Computed values

| Formula | Case | Theory | Remark | Result |
|---|---|---|---|---|
| Si(100)-2×1 with the dangling bond of every dimer atom saturated by one F | etch step Cl2(g) → Cl (on a further Si) + Cl (on a further Si), with the surface's Si-Si parted (the first reaction of Cl2 near the Si-Si back bond of (*Si)SiF3; once the site has reacted with 2 F2), cell area 1.18 nm² | r2SCAN+rVV10 | not checked against measurements | binding energy of the reactant to the surface (negative if bound) -0.25 eV; energy of reaction (infinitely separated reactants to product) -3.81 eV |
| OH-covered amorphous SiO2 (4.1 nm⁻²) | etch step (*O)2Si(OH)2 + HF(g) → (*O)2SiF(OH) + H2O(g) (HF replacing OH, with a neighbouring group of the surface as the proton's relay), 1.45 nm² cell, Si site starting with 1.60, 1.63, 1.64 and 1.64 Å bonds to O | rev-vdW-DF2//r2SCAN+rVV10 | not checked against measurements; one patch of a glass that a learned potential made; one site of one small amorphous model; the surface is metastable, as it has a lower form | initial-state adsorption energy E_ads (negative values indicate binding) -0.74 eV; energy of the separated products relative to the separated reactants -0.05 eV; reaction energy ΔE = E(separated products) − E(separated reactants), best site found -0.27 eV; energy change from the separated reactants to the products as adsorbed, desorption not included -0.20 eV |